DFT results

We ran r2SCAN with semicore states on an O atom (bonded to 1 In, 1 Ga and 1 Zn at 1.82 to 2.06 Å) in a-InGaZnO$_4$ (defect-free, quenched sample 1) (remark: such values missed their lab check; a learned potential made the glass) and found that its quadrupole coupling C_Q of ¹⁷O is -4.50 MHz.